{"compound": "HgMgO2", "space_group": "R-3m, No. 166", "method": "DFT-PBEsol", "remark": "doubtful", "CBM effective mass [m0]": 0.42}
{"compound": "Br5ClPb2Zn", "space_group": "Cm, No. 8", "method": "PBEsol+D3(BJ)", "remark": "doubtful", "CBM effective mass [m0]": 0.54}
{"compound": "In4S3Se", "space_group": "Cm, No. 8", "method": "rVV10", "remark": "doubtful: the gap is so narrow that the bands may be inverted", "CBM effective mass [m0]": 0.07}
{"compound": "Ag3NbSe3Te", "space_group": "R3m, No. 160", "method": "DFT-PBEsol", "CBM effective mass [m0]": 1.12}
{"compound": "As2HgS4", "space_group": "C2/m, No. 12", "method": "WC", "CBM effective mass [m0]": 0.42}
{"compound": "Ge2NiF6", "space_group": "P-3", "method": "DFT-HSE06", "CBM effective mass [m0]": 1.97}
{"compound": "Hg2MgTe3", "space_group": "Cmc2_1, No. 36", "method": "MVS", "CBM effective mass [m0]": 0.16}
{"compound": "CaGeTe2", "space_group": "R-3m, No. 166", "method": "WC", "CBM effective mass [m0]": 0.18}